With r2SCAN+rVV10, we obtain for Gd4Te7 [P2] (temperature: 300) a share of the heat-carrying phonons' scattering that is by four-phonon collisions at 300 K by the Boltzmann equation in r2SCAN of 7.0 % and a free path beyond which half of the heat is carried at 300 K by the Boltzmann equation in r2SCAN of 14.2 nm.
With r²SCAN, we obtain for MnIrO4 [Cmmm] (temperature: 300) a share of the heat-carrying phonons' scattering that is by four-phonon collisions at 300 K by the Boltzmann equation in r2SCAN of 3.2 % and a free path beyond which half of the heat is carried at 300 K by the Boltzmann equation in r2SCAN of 71.4 nm.
With r²SCAN, we obtain for Cr4MnZnS8 [F-43m] (temperature: 300) a share of the heat-carrying phonons' scattering that is by four-phonon collisions at 300 K by the Boltzmann equation in r2SCAN of 4.3 % and a free path beyond which half of the heat is carried at 300 K by the Boltzmann equation in r2SCAN of 185.3 nm.
With r²SCAN, we obtain for Sc2SiTe [P63/mmc] (temperature: 300) a share of the heat-carrying phonons' scattering that is by four-phonon collisions at 300 K by the Boltzmann equation in r2SCAN of 6.5 % and a free path beyond which half of the heat is carried at 300 K by the Boltzmann equation in r2SCAN of 36.9 nm.
Calculations on Zn3Mo [Pm-3m] (temperature: 300) with r²SCAN yield a share of the heat-carrying phonons' scattering that is by four-phonon collisions at 300 K by the Boltzmann equation in r2SCAN of 11.0 % and a free path beyond which half of the heat is carried at 300 K by the Boltzmann equation in r2SCAN of 19.7 nm.
With r²SCAN, we obtain for NiAg2F6 [P21/c] (temperature: 300) a share of the heat-carrying phonons' scattering that is by four-phonon collisions at 300 K by the Boltzmann equation in r2SCAN of 14.1 % and a free path beyond which half of the heat is carried at 300 K by the Boltzmann equation in r2SCAN of 6.4 nm.